DFT results

According to r2SCAN+rVV10, CrSI (#59) (remark: the magnetic order is undecided) has a largest atomic magnetic moment of 2.80 Bohr magnetons, a magnetization of 0.46 T and an energy of the lowest non-ferromagnetic order relative to the ferromagnetic state of 0.0 meV per magnetic atom. According to r2SCAN meta-GGA, Cr₂Fe₃B₄ (#71) has a largest atomic magnetic moment of 2.45 Bohr magnetons, a magnetization of 1.42 T, a magnitude of the spin polarisation of the Fermi-level density of states of 1 % and an energy of the lowest non-ferromagnetic order relative to the ferromagnetic state of 6 meV per magnetic atom. According to r2SCAN meta-GGA, Y₃Co₄Ga₇ (#71) has a largest atomic magnetic moment of 0.93 Bohr magnetons, a magnetization of 0.00 T, a magnitude of the spin polarisation of the Fermi-level density of states of 0.0 % and an energy of the lowest non-ferromagnetic order relative to the ferromagnetic state of -22 meV per magnetic atom. At the r2SCAN meta-GGA level, Rh₂TlPb (#225) (remark: the magnetic order is undecided) shows a largest atomic magnetic moment of 0.27 Bohr magnetons, a magnetization of 0.09 T, a magnitude of the spin polarisation of the Fermi-level density of states of 29 % and an energy of the lowest non-ferromagnetic order relative to the ferromagnetic state of 2.5 meV per magnetic atom. At the r2SCAN meta-GGA level, V3Fe3H (P4/mmm) shows a largest atomic magnetic moment of 2.88 Bohr magnetons, a magnetization of 0.87 T, a magnitude of the spin polarisation of the Fermi-level density of states of 4 % and an energy of the lowest non-ferromagnetic order relative to the ferromagnetic state of 136 meV per magnetic atom. According to r2SCAN meta-GGA, LaCd (#51) (remark: the magnetic order is undecided) has a largest atomic magnetic moment of 0.14 Bohr magnetons, a magnetization of 0.06 T, a magnitude of the spin polarisation of the Fermi-level density of states of 35 % and an energy of the lowest non-ferromagnetic order relative to the ferromagnetic state of 3 meV per magnetic atom. According to r2SCAN meta-GGA, GdCo₂B₆ (#71) has a largest atomic magnetic moment of 6.94 Bohr magnetons, a magnetization of 0.00 T, a magnitude of the spin polarisation of the Fermi-level density of states of 0.0 % and an energy of the lowest non-ferromagnetic order relative to the ferromagnetic state of -4.1 meV per magnetic atom. At the r2SCAN meta-GGA level, double perovskite Ba₂LuIrO₆ shows a largest atomic magnetic moment of 0.84 Bohr magnetons, a magnetization of 0.16 T, a magnitude of the spin polarisation of the Fermi-level density of states of 100 % and an energy of the lowest non-ferromagnetic order relative to the ferromagnetic state of 48 meV per magnetic atom. At the r2SCAN meta-GGA level, Nb2CuBe3 (R-3m) (remark: the magnetic order is undecided) shows a largest atomic magnetic moment of 0.29 Bohr magnetons, a magnetization of 0.00 T, a magnitude of the spin polarisation of the Fermi-level density of states of 0.0 % and an energy of the lowest non-ferromagnetic order relative to the ferromagnetic state of -3 meV per magnetic atom. According to r2SCAN meta-GGA, Sc₂CoSi (#225) has a largest atomic magnetic moment of 1.71 Bohr magnetons, a magnetization of 0.00 T, a magnitude of the spin polarisation of the Fermi-level density of states of 0.0 % and an energy of the lowest non-ferromagnetic order relative to the ferromagnetic state of -6 meV per magnetic atom. At the optB86b-vdW level, OsOBr2 (Immm) (remark: the magnetic order is undecided) shows a largest atomic magnetic moment of 0.16 Bohr magnetons, a magnetization of 0.00 T, a magnitude of the spin polarisation of the Fermi-level density of states of 0.0 % and an energy of the lowest non-ferromagnetic order relative to the ferromagnetic state of -3 meV per magnetic atom. According to r2SCAN+rVV10, Sr2YCu3O6 (P4/mmm) has a largest atomic magnetic moment of 0.22 Bohr magnetons, a magnetization of 0.00 T, a magnitude of the spin polarisation of the Fermi-level density of states of 0.0 % and an energy of the lowest non-ferromagnetic order relative to the ferromagnetic state of -8.1 meV per magnetic atom.